| crystal | system | method | remark | ²H quadrupolar coupling constant (C_Q) [MHz] | EFG asymmetry parameter η |
|---|---|---|---|---|---|
| underdense amorphous InGaZnO4 of density 5.53 g/cm³ | H atom (neighbours In at 1.81 Å (which has 4 O), Zn at 1.83 Å (4 O); nearest O at 2.47 and 2.67 Å) at an O vacancy holding two H (charge 0; as two H on metals; the missing O was bonded to 4 In; nearest metals In at 2.1 Å, In at 2.3 Å, In at 2.3 Å, In at 2.5 Å and Zn at 3.5 Å) | DFT (r2SCAN) | such values missed their lab check, which had only other elements; a learned potential made the glass; the structure isn't a minimum in HSE06 | 0.064 | 0.12 |
| amorphous phase of In-Ga-Zn-O with 2:1:1 cation stoichiometry | H atom (of a hydroxyl; nearest O at 0.996 and 1.68 Å; its O has Zn at 2.02 Å (which has 4 O), Zn at 2.09 Å (5 O), In at 2.17 Å (6 O)) at interstitial H (charge +1; as a hydroxyl; nearest metals Zn at 2.4 Å, In at 2.6 Å, Zn at 2.6 Å, Ga at 2.7 Å and In at 2.8 Å) | LAK on r²SCAN geometries | such values missed their lab check, which had only other elements; a learned potential made the glass; includes a lasting rearrangement of the glass | 0.197 | 0.04 |
| amorphous Ga2O3 | H atom (neighbours Ga at 1.57 Å (which has 3 O); nearest O at 2.44 and 2.56 Å) at an O vacancy holding one H (charge +1; as H on metal; the missing O was bonded to 4 Ga; nearest metals Ga at 1.8 Å, Ga at 2.1 Å, Ga at 2.2 Å, Ga at 2.3 Å and Ga at 3.4 Å) | DFT (r2SCAN) | such values missed their lab check, which had only other elements; a learned potential made the glass | 0.079 | 0.07 |